DFT results

formula	system	theory	remark	eQV_zz/h at the ¹⁷O nucleus [MHz]	N↑ − N↓ in the atom's Voronoi cell [electrons]
MgO (magnesium oxide)	C replacing O (C$_{\mathrm{O}}$), charge +3, spin 1/2, about Cs symmetry, nucleus: O with 6 Mg at 2.07 to 2.15 Å, 2.48 Å from the atom with the most spin	r2SCAN on HSE06 geometries	this charge is never the stable one	0.74	0.059